Q: What does BEEF-vdW give for Pr7Ni3 in P63mc (remark: 4f moments left out)?
A: The net magnetic moment μ is 0.00 μB per atom.

Task: estimate the HSE06 result for a neutral oxygen vacancy defect (Vac_O) in calcite-type gallium borate in R-3c, no. 167.
Answer: net moment change per monovacancy (ΔM_vac) 0.00 μ_B

Q: What does r²SCAN+rVV10 give for the (101) surface of NdAsTe in Pnma, no. 62?
A: The surface energy is 0.87 J m-2.

Q: What does r²SCAN+U give for Li2Cr3SbO8 in P63mc, no. 186?
A: The volume per atom is 10.1 Å3/atom.